First-principles data

At the r2SCAN+rVV10 level, the orthorhombic YInO3(100) surface [Pnma, #62] (t_film = 11.6 Å) shows a surface formation energy of 1.58 J/m2.
According to PBEsol, the (010) surface of La6C2N [C2/m] (5.5 Å film) has a surface formation energy of 0.96 J/m2.
According to optB86b-vdW+U, the (001) surface of Cs2MoO2S2 [C2/c] (8.7 Å film) (remark: doubtful: it includes the strain energy of another functional's geometry) has a surface formation energy of 0.23 J/m2.
At the SG4 level, the rhombohedral Sc4Co2Cu(0001) surface [R-3m, #166] (t_film = 14.1 Å) (remark: doubtful: it includes the strain energy of another functional's geometry) shows a surface formation energy of 1.17 J/m2.
According to r2SCAN, the monoclinic Ir2Sn3(110) surface [C2/c, #15] (t_film = 10.3 Å) has a surface formation energy of 1.28 J/m2.
At the vdW-DF3-opt1 level, the (10-10) surface of PdAu3Cu2In3 [P-62m] (6.6 Å film) (remark: doubtful: it includes the strain energy of another functional's geometry) shows a surface formation energy of 1.15 J/m2.
At the PBEsol level, the tetragonal FrLiPo(100) surface [P4/nmm, #129] (t_film = 12.9 Å) shows a surface formation energy of 0.26 J/m2.
At the vdW-DF3-opt2 level, the (11-20) surface of PdGaO2 [R-3m] (8.8 Å film) (remark: doubtful: it includes the strain energy of another functional's geometry) shows a surface formation energy of 1.45 J/m2.
According to r2SCAN+rVV10, the cubic LiZrRhSn(110) surface [F-43m, #216] (t_film = 4.5 Å) (remark: doubtful: it includes the strain energy of another functional's geometry) has a surface formation energy of 1.70 J/m2.
At the MEAM (force field) level, the monoclinic Mn5Co2(001) surface [C2/c, #15] (t_film = 12.4 Å) shows a surface formation energy of 1.72 J/m2.
According to r2SCAN+rVV10, the (101) surface of CoSn2 [I4/mcm] (4.1 Å film) (remark: doubtful: it includes the strain energy of another functional's geometry) has a surface formation energy of 0.94 J/m2.
According to PET-OMAD-S (machine-learned potential), the hexagonal HfGe2(0001) surface [P6_222, #180] (t_film = 16.3 Å) has a surface formation energy of 1.63 J/m2.
At the r2SCAN level, the tetragonal Pt8Ge(100) surface [I4/mmm, #139] (t_film = 8.3 Å) shows a surface formation energy of 1.63 J/m2.
According to optB86b-vdW, the Heusler HfPd2Sn(110) surface (t_film = 11.5 Å) (remark: doubtful: it includes the strain energy of another functional's geometry) has a surface formation energy of 1.57 J/m2.
According to r2SCAN+D3(BJ), the orthorhombic Sr2HgAsSb(100) surface [Cmc2_1, #36] (t_film = 9.2 Å) has a surface formation energy of 0.79 J/m2.
According to LDA, the tetragonal RhCo4Ga5(110) surface [P4/mmm, #123] (t_film = 6.1 Å) (remark: doubtful: it includes the strain energy of another functional's geometry) has a surface formation energy of 1.97 J/m2.